DFT results

compound; system; functional; remark; result
interstitial hydrogen near the interface of an Al2O3 layer on In-terminated InP(001); 0.7 Å into the amorphous Al2O3 from interface 2, the lower cation-terminated (001) face of InP against Al2O3, bonded to 1 O at charge +1, bonded to 1 In at charge -1; HSE06; "one site in one model; one charge is only metastable; includes a wider rearrangement of the stack; its depth differs with its charge; this method missed its lab check"; "E_t − E_v (+1/-1), InP 1.81 eV; CTL (+1/-1) depth below the InP CBM -0.49 eV; E_t − E_v (+1/-1), a-Al2O3 3.15 eV; (+1/-1) charge transition level below the CBM of amorphous Al2O3 2.29 eV"
amorphous In-Ga-Zn oxide (In:Ga:Zn = 1:1:2); "Zn atom (bonded to 4 O; 3.53 Å from the defect) at an O vacancy (charge +2; the missing O was bonded to 2 In and 1 Ga; nearest metals In at 2.3 Å, In at 2.3 Å, Ga at 3.2 Å, Ga at 3.3 Å and Ga at 3.3 Å)"; r2SCAN; "not checked against measurements; a learned potential made the glass; includes a lasting rearrangement of the glass; without the cell's charged background, about 0.2 eV higher per unit of positive charge; with the core hole its sign may differ"; "initial-state ΔBE(Zn 1s) vs. the Zn mean in the defect-free film 0.74 eV; Zn 1s binding energy shift in the initial-state approximation, relative to the same atom without the defect 0.05 eV"